DFT results

rVV10 run on C₁₆H₁₄IN₃S₂ (space group P1), at 4.5 GPa (remark: doubtful: the cell isn't fully relaxed) finished: hole mass (harmonic mean over directions) = 5.393 m_e
WC run on Ag2 Mg1 O4 Si1 (space group I4̄), at 4 GPa (remark: doubtful) finished: hole mass (harmonic mean over directions) = 2.323 m_e